Simulation summary

crystal & system & functional & remark & segregation energy from its most stable site in bulk Ir (negative if bound) [eV] \\
\hline
S diffusion along the coincidence interface of Ir(111) with bcc Ta(110) & surface cell ratio 6:5, misorientation 19.5°, Ta strain ε1 = 0.8%, ε2 = -1.3% & r2SCAN meta-GGA & this method missed its lab check; an idealized interface; metastable, as the host can rebuild around the defect; the defect probably lies lower away from the interface & -1.59 \\
Mo hopping along the coincidence-site interface of Ir(111) with Si-terminated cubic 3C-SiC(111) & 4:3 heterointerface supercell, azimuthal angle 30°, misfit strain of 1.9% and 1.9% accommodated in SiC & GGA-PBEsol & the same calculation in r2SCAN missed its lab check; an idealized interface & -0.06 \\